Simulation summary

Q: What does r2SCAN+rVV10 give for Cr in an interstitial position in ordered Mg0.75Cd0.25Te (space group No. 215) (ordered alloy)?
A: The Bader charge of the Cr atom (defect charge +2) is 0.87 e, the Bader charge of the Cr atom (defect charge +1) is 0.60 e and the Bader charge of the Cr atom (defect charge 0) is 0.65 e.

Task: estimate the r2SCAN result for Cr in an interstitial position in ordered Ga0.75Al0.25P (space group No. 215) (ordered alloy).
Answer: Bader charge of the Cr atom (defect charge +2) 0.96 e, Bader charge of the Cr atom (defect charge +1) 0.80 e and Bader charge of the Cr atom (defect charge 0) 0.74 e